DFT results

r2SCAN on HSE06 geometries gives Hf on Al's site next to a vacancy of N in wurtzite AlN (P63mc) (charge +1, spin 1/2, about Cs symmetry, nucleus: Al with 3 N at 1.88 to 1.91 Å, 3.01 Å from the atom with the most spin, mean of 2 alike) (remark: the isotropic part lacks core polarization) a ²⁷Al isotropic hyperfine coupling constant of 156 MHz and an axial part b of the aluminum-27 hyperfine interaction (A∥ = A_iso + 2b) of 14.0 MHz.

DFT (r2SCAN) gives Al on Y's site next to Hf on Y's site in cubic Y2O3 (Ia-3) (in its lowest form at each charge) (remark: not checked against measurements) a lowest principal elastic dipole moment at charge -1 and EF = Ev (positive sign: defect expands the lattice) of -9.0 eV, an intermediate principal value of the force dipole tensor (elastic dipole, positive for dilation of the crystal) in the -1 charge state, EF at the valence band top of 1.8 eV and a largest principal value of the elastic dipole tensor in charge state -1 with the Fermi level at the VBM (positive for lattice expansion) of 3.2 eV.

RPBE on r2SCAN geometries predicts that substitutional Na on the Nb site in trigonal niobium subnitride (P-31m, trigonal) (remark: not checked against measurements) has a solution energy of Na relative to bulk Na and bulk Nb of 2.61 eV.

HISS predicts that the complex formed by substitutional F on the O site and a Ga-site vacancy in β-gallium sesquioxide (C2/m, monoclinic) (on the Ga site with 4 O neighbours at a mean 1.84 Å and the O site with 3 Ga neighbours at a mean 1.91 Å, net spin 1 μB at charge -1 and 0 μB at charge -2, in a metastable form at charge -1) (remark: such values missed their lab check) has a vertical emission energy for recombination of a conduction band electron with the defect in charge state -1 of 1.69 eV and a vertical photoionization energy for electron emission from charge state -2 of 4.65 eV.